## ordered MgS₀.₅Se₀.₅ (Pmmn), (100)-oriented surface, 9.4 Å film
HSE06@PBE results
ionization energy: 5.55 eV

## InGaSe₃ (Cc)
DFT-HSE06 results
a: 7.007 Å
b-axis length: 12.14 Å
unit cell dimension c: 7.016 Å